hexagonal NTa [P-6m2], decohesion at a (10-10) layer of rhenium atoms substituting for tantalum, WC-type lattice, Re density 2.95 nm⁻² or 1 in 4 primitive plane cells, charge-neutral cell, cut between atomic layers 1.70 Å apart, exposing N on one side and Ta on the other by r2SCAN+rVV10 on r2SCAN geometries (remark: not checked against measurements; r2SCAN probably overstates the clean faces' magnetism) → change in rigid work of separation per Re atom relative to the pure crystal -2.59 eV, σ_max of the rigid traction–separation curve (estimated at the r²SCAN peak position) 54.5 GPa, relative change in cohesive strength vs. the pure crystal (estimated at the r2SCAN peak-stress separation) -16.1 %